Crystal	Symmetry	Case	Theory	Remark	Result
HgBiP	R3m	-	hybrid DFT (HSE06)	doubtful: it relaxed to a cell whose proportions differ from the given one's by over 8%	C44 2.89 GPa; Poisson's ratio from the Hill-averaged bulk and shear moduli 0.282; polycrystalline P-wave velocity 1.800 km/s; shear sound speed (polycrystalline) 0.992 km/s; θ$_{D}$ from elastic constants 103.9 K
Pd$_{5}$CdSb	P4/mmm	-	PET-OMAD-S (machine-learned potential)	-	C44 67.03 GPa; Poisson's ratio from the Hill-averaged bulk and shear moduli 0.356; polycrystalline P-wave velocity 4.417 km/s; shear sound speed (polycrystalline) 2.087 km/s; θ$_{D}$ from elastic constants 272.7 K
Fe$_{4}$InGaN$_{2}$	P-6m2	-	MACE-MPA-0 (machine-learned potential)	-	C44 63.14 GPa; Poisson's ratio from the Hill-averaged bulk and shear moduli 0.270; polycrystalline P-wave velocity 4.761 km/s; shear sound speed (polycrystalline) 2.671 km/s; θ$_{D}$ from elastic constants 393.8 K
Ta$_{2}$RuSi$_{2}$	P4/mbm	-	PET-OMat-S (machine-learned potential)	-	C44 119.6 GPa; Poisson's ratio from the Hill-averaged bulk and shear moduli 0.261; polycrystalline P-wave velocity 5.836 km/s; shear sound speed (polycrystalline) 3.321 km/s; θ$_{D}$ from elastic constants 443.6 K
Sc2N	P63mc	-	PET-OMat-S (machine-learned potential)	-	C44 20.24 GPa; Poisson's ratio from the Hill-averaged bulk and shear moduli 0.286; polycrystalline P-wave velocity 6.557 km/s; shear sound speed (polycrystalline) 3.591 km/s; θ$_{D}$ from elastic constants 471.0 K
LiHg$_{2}$AlSe$_{4}$	I-42m	-	PET-OMat-S (machine-learned potential)	-	C44 23.34 GPa; Poisson's ratio from the Hill-averaged bulk and shear moduli 0.315; polycrystalline P-wave velocity 3.204 km/s; shear sound speed (polycrystalline) 1.664 km/s; θ$_{D}$ from elastic constants 184.6 K
SrAg$_{2}$Al$_{3}$	P6/mmm	-	PET-OMat-S (machine-learned potential)	-	C44 43.13 GPa; Poisson's ratio from the Hill-averaged bulk and shear moduli 0.263; polycrystalline P-wave velocity 4.728 km/s; shear sound speed (polycrystalline) 2.679 km/s; θ$_{D}$ from elastic constants 323.5 K
IrCo3Ni3	R3m	-	SevenNet-0 (machine-learned potential)	-	C44 61.91 GPa; Poisson's ratio from the Hill-averaged bulk and shear moduli 0.366; polycrystalline P-wave velocity 5.600 km/s; shear sound speed (polycrystalline) 2.574 km/s; θ$_{D}$ from elastic constants 380.0 K
SrRu2S6	P-31m	-	PET-OMAD-S (machine-learned potential)	-	C44 63.66 GPa; Poisson's ratio from the Hill-averaged bulk and shear moduli 0.254; polycrystalline P-wave velocity 5.908 km/s; shear sound speed (polycrystalline) 3.394 km/s; θ$_{D}$ from elastic constants 423.8 K
CrTlF$_{6}$	R-3	at the lattice parameters of MoTlF$_{6}$	DFT (r2SCAN)	doubtful	C44 48.48 GPa; Poisson's ratio from the Hill-averaged bulk and shear moduli 0.169; polycrystalline P-wave velocity 4.340 km/s; shear sound speed (polycrystalline) 2.739 km/s; θ$_{D}$ from elastic constants 342.8 K
Ru2PtAl4	R-3m	-	MACE-MPA-0 (machine-learned potential)	-	C44 73.10 GPa; Poisson's ratio from the Hill-averaged bulk and shear moduli 0.303; polycrystalline P-wave velocity 6.005 km/s; shear sound speed (polycrystalline) 3.192 km/s; θ$_{D}$ from elastic constants 431.0 K
Cs$_{3}$Cu$_{2}$I	P4/mmm	at the lattice parameters of Cs$_{3}$Au$_{2}$I	MACE-MPA-0+D3(BJ) (machine-learned potential)	-	C44 5.27 GPa; Poisson's ratio from the Hill-averaged bulk and shear moduli 0.267; polycrystalline P-wave velocity 2.045 km/s; shear sound speed (polycrystalline) 1.154 km/s; θ$_{D}$ from elastic constants 111.3 K
Rb2PdNiH6	P-3m1	on the lattice of K2PdNiH6	MACE-MPA-0 (machine-learned potential)	-	C44 9.06 GPa; Poisson's ratio from the Hill-averaged bulk and shear moduli 0.331; polycrystalline P-wave velocity 3.930 km/s; shear sound speed (polycrystalline) 1.976 km/s; θ$_{D}$ from elastic constants 277.1 K
Y$_{2}$MnPt$_{9}$	I4/mmm	-	PET-OMat-S (machine-learned potential)	not the ground state	C44 18.87 GPa; Poisson's ratio from the Hill-averaged bulk and shear moduli 0.403; polycrystalline P-wave velocity 3.547 km/s; shear sound speed (polycrystalline) 1.430 km/s; θ$_{D}$ from elastic constants 188.3 K
AgAlS$_{2}$	P4$_{2}$/m	-	PET-MAD-S 1.6 (machine-learned potential)	-	C44 2.37 GPa; Poisson's ratio from the Hill-averaged bulk and shear moduli 0.243; polycrystalline P-wave velocity 2.457 km/s; shear sound speed (polycrystalline) 1.432 km/s; θ$_{D}$ from elastic constants 156.8 K
CuAlTiSe$_{4}$	I-4	-	SevenNet-l3i5+D3(BJ) (machine-learned potential)	-	C44 24.90 GPa; Poisson's ratio from the Hill-averaged bulk and shear moduli 0.334; polycrystalline P-wave velocity 3.747 km/s; shear sound speed (polycrystalline) 1.871 km/s; θ$_{D}$ from elastic constants 219.6 K
V2Pd3Zn	P4/mmm	-	PET-OMat-S (machine-learned potential)	-	C44 93.66 GPa; Poisson's ratio from the Hill-averaged bulk and shear moduli 0.305; polycrystalline P-wave velocity 5.390 km/s; shear sound speed (polycrystalline) 2.853 km/s; θ$_{D}$ from elastic constants 391.2 K
Y$_{2}$CoIn$_{8}$	P4/mmm	-	PET-OMat-S (machine-learned potential)	-	C44 27.73 GPa; Poisson's ratio from the Hill-averaged bulk and shear moduli 0.291; polycrystalline P-wave velocity 3.594 km/s; shear sound speed (polycrystalline) 1.950 km/s; θ$_{D}$ from elastic constants 225.9 K
Ca$_{2}$PtNi$_{3}$	R-3m	-	MACE-MPA-0 (machine-learned potential)	-	C44 47.03 GPa; Poisson's ratio from the Hill-averaged bulk and shear moduli 0.285; polycrystalline P-wave velocity 4.525 km/s; shear sound speed (polycrystalline) 2.481 km/s; θ$_{D}$ from elastic constants 325.0 K
RbMg$_{2}$Zn$_{2}$Bi$_{3}$	R-3m	-	PET-MAD-S 1.6 (machine-learned potential)	-	C44 14.92 GPa; Poisson's ratio from the Hill-averaged bulk and shear moduli 0.232; polycrystalline P-wave velocity 2.959 km/s; shear sound speed (polycrystalline) 1.747 km/s; θ$_{D}$ from elastic constants 183.5 K
Pd$_{5}$Mg	P-62m	-	MACE-MPA-0 (machine-learned potential)	-	C44 34.11 GPa; Poisson's ratio from the Hill-averaged bulk and shear moduli 0.352; polycrystalline P-wave velocity 4.278 km/s; shear sound speed (polycrystalline) 2.045 km/s; θ$_{D}$ from elastic constants 272.6 K
Mn2Co4SiGe	P4/mmm	-	MACE-MPA-0 (machine-learned potential)	-	C44 145.5 GPa; Poisson's ratio from the Hill-averaged bulk and shear moduli 0.290; polycrystalline P-wave velocity 6.285 km/s; shear sound speed (polycrystalline) 3.417 km/s; θ$_{D}$ from elastic constants 504.2 K
Li$_{2}$CdGe	Fm-3m	-	DFT (PBEsol)	-	C44 46.87 GPa; Poisson's ratio from the Hill-averaged bulk and shear moduli 0.302
Mg$_{3}$La$_{2}$O$_{6}$	R3m	-	DFT (PBEsol)	doubtful: the cell is unstable against strain in DFT	C44 18.15 GPa; Poisson's ratio from the Hill-averaged bulk and shear moduli 0.401; polycrystalline P-wave velocity 5.453 km/s; shear sound speed (polycrystalline) 2.215 km/s; θ$_{D}$ from elastic constants 302.1 K